Computed values

Li3Ba2AgTe4 in Pmc21 by r2SCAN with the gap of HSE06, with independent particles => film extinction coefficient at 532 nm 0.00, real part of the film's complex refractive index at 532 nm 2.77
germanium disulphide in I-42d by r2SCAN with the gap of HSE06, with independent particles => film extinction coefficient at 532 nm 0.00, real part of the film's complex refractive index at 532 nm 2.46
Ba4HfTi3O12 in I4mm by r2SCAN with the gap of HSE06, with independent particles => film extinction coefficient at 532 nm 0.00, real part of the film's complex refractive index at 532 nm 2.26
TiLaSrN3 in C2/c by r2SCAN with the gap of HSE06, with independent particles => film extinction coefficient at 532 nm 0.00, real part of the film's complex refractive index at 532 nm 2.73